Simulation summary

formula  case  method  remark  result
an O vacancy with added F near the interface of amorphous HfO2 on amorphous SiO2  2.7 Å into the amorphous HfO2 from interface 1  HSE06  one site in one model; includes a wider rearrangement of the stack; a lower structure may be missing; not checked against measurements  passivation energy with respect to molecular F$_{2}$ for E$_{F}$ at midgap of amorphous HfO$_{2}$ (exothermic < 0) -4.51 eV; energy change on passivation from HF, evolving 1/2 H$_{2}$, with the Fermi level at midgap of amorphous HfO$_{2}$ (exothermic < 0) -1.60 eV
Si dangling bond (backed by three O) with added F near the interface of nitrided SiO2 on Si(110)  6.1 Å deep in a-SiO$_{2}$, measured from interface 1  HISS  one site in one model; the site was built around H, so may be tight; a lower structure may be missing; not checked against measurements  passivation reaction energy referenced to molecular F$_{2}$ (E$_{F}$ at Si mid-gap, negative = exothermic) -6.43 eV; reaction energy for passivation by HF with release of 1/2 H$_{2}$ (E$_{F}$ at Si mid-gap, negative = exothermic) -3.39 eV
N vacancy with added F near the interface of Si$_{3}$N$_{4}$ on the polar faces of Al$_{0.25}$Ga$_{0.75}$N  1.4 Å inside Al$_{0.25}$Ga$_{0.75}$N from interface 1, where its (0001) metal face meets Si$_{3}$N$_{4}$  r2SCAN  one site in one model; not checked against measurements  energy of reaction for passivation, with the atomic chemical potential fixed by F$_{2}$ molecules and E$_{F}$ at the centre of the Al$_{0.25}$Ga$_{0.75}$N band gap (negative if energy is released) -4.15 eV; passivation reaction energy (negative if exothermic) from HF, releasing 1/2 H$_{2}$, Fermi level at mid-gap of Al$_{0.25}$Ga$_{0.75}$N -1.33 eV
O vacancy with added F near the interface of SiO$_{2}$ on the polar faces of GaN  1.2 Å into amorphous SiO$_{2}$ from interface 1 (Ga face, (0001), of GaN)  HISS  one site in one model; not checked against measurements  energy of reaction for passivation, with the atomic chemical potential fixed by F$_{2}$ molecules and E$_{F}$ at the centre of the GaN band gap (negative if energy is released) -4.92 eV; passivation reaction energy (negative if exothermic) from HF, releasing 1/2 H$_{2}$, Fermi level at mid-gap of GaN -1.88 eV
V_O + F near the interface of a-Hf$_{0.5}$Zr$_{0.5}$O$_{2}$ on a-SiO$_{2}$  0.3 Å deep in a-Hf$_{0.5}$Zr$_{0.5}$O$_{2}$, measured from interface 1  HISS  one site in one model; a lower structure may be missing; not checked against measurements  passivation energy with respect to molecular F$_{2}$ for E$_{F}$ at midgap of amorphous Hf$_{0.5}$Zr$_{0.5}$O$_{2}$ (exothermic < 0) -4.90 eV; energy change on passivation from HF, evolving 1/2 H$_{2}$, with the Fermi level at midgap of amorphous Hf$_{0.5}$Zr$_{0.5}$O$_{2}$ (exothermic < 0) -1.86 eV
an N dangling bond (backed by three Ga) with added F near the interface of Al2SiO5 on GaN(0001)  1.2 Å into the GaN from interface 2, the N face, (000-1), of GaN against Al2SiO5  HISS  one site in one model; the site was built around H, so may be tight; a lower structure may be missing; the passivant doesn't stay bonded at the defect; the defect moves or rebonds away from this site; its depth differs with its charge; not checked against measurements  energy of reaction for passivation, with the atomic chemical potential fixed by F$_{2}$ molecules and E$_{F}$ at the centre of the GaN band gap (negative if energy is released) -2.84 eV; passivation reaction energy (negative if exothermic) from HF, releasing 1/2 H$_{2}$, Fermi level at mid-gap of GaN 0.20 eV
missing oxygen atom with 2 added fluorine atoms near the Ge(001)/GeO$_{2}$ interface  0.4 Å deep in a-GeO$_{2}$, measured from interface 1  HSE06  one site in one model; not checked against measurements  passivation reaction energy referenced to molecular F$_{2}$ (E$_{F}$ at Ge mid-gap, negative = exothermic) -7.01 eV; passivation reaction energy (negative if exothermic) from 2 HF, releasing H2 (Fermi level at mid-gap of Ge) -1.20 eV
Ga dangling bond with As_3 back-bonding and an added F, near the HfO$_{2}$-on-GaAs(110) interface  0.9 Å deep in GaAs from interface 2, the bottom (110) face of GaAs in contact with HfO$_{2}$  HISS  one site in one model; the site was built around H, so may be tight; a lower structure may be missing; the passivant also bonds to other atoms; not checked against measurements  energy of reaction for passivation, with the atomic chemical potential fixed by F$_{2}$ molecules and E$_{F}$ at the centre of the GaAs band gap (negative if energy is released) -4.36 eV; passivation reaction energy (negative if exothermic) from HF, releasing 1/2 H$_{2}$, Fermi level at mid-gap of GaAs -1.32 eV